Crystal; System; Functional; Remark; Adsorption energy difference from the bare surface (positive if weaker) [eV]
H₂ adsorbed on Ru(0001) already carrying 5.9 I adatoms per square nanometre; supercell area of 1.02 nm²; RPBE//rev-vdW-DF2; "the same calculation in rev-vdW-DF2 missed its lab check on clean surfaces; it may split as it lands"; 0.10
CO adsorbed on Mo(110) precovered with 11.4 O per nm²; 1.75 nm² cell; RPBE//rev-vdW-DF2; "the same calculation in rev-vdW-DF2 missed its lab check on clean surfaces; the layer rearranges into a higher form than its reference, and a lower one may exist; the layer has a lower arrangement that the search missed; the clean surface's cell may differ in width"; 0.96